| Compound | Symmetry | Case | Theory | Near-Fermi-level density of states (DOS, window half-width ≈ 0.2 eV) [states/eV per atom] |
|---|---|---|---|---|
| W$_{4}$AlSe$_{8}$(0 0 1) slab | F-43m | t$_{film}$ = 15.2 Å | PBEsol | 0.536 |